Simulation summary

formula, theory, atoms entering the seed layer via the exchange mechanism [%]
Cu overlayer formed on Pd(100) at T = 370 K and F = 0.001 ML s⁻¹, PBE hop and exchange barriers with kinetic Monte Carlo, 3.10
Rh/Rh(100) at 750 K and 25 ML/s, PBE hop and exchange barriers with kinetic Monte Carlo, 0.0
"Pd on Pd(100) at +2% strain, at 450 K and 0.2 ML/s", PBE hop and exchange barriers with kinetic Monte Carlo, 0.0
"Ag/Pd(100) (ε = +2%, T = 297 K, F = 0.5 ML/s)", PBE hop and exchange barriers with kinetic Monte Carlo, 0.0
Ag(100) homoepitaxy under +2% strain at 240 K and a deposition rate of 0.05 ML/s, PBE hop and exchange barriers with kinetic Monte Carlo, 0.0
Cu overlayer formed on Rh(100) at T = 400 K and F = 0.03 ML s⁻¹, PBE hop and exchange barriers with kinetic Monte Carlo, 0.0
Al/Al(100) at 280 K and 0.5 ML/s, PBE hop and exchange barriers with kinetic Monte Carlo, 0.0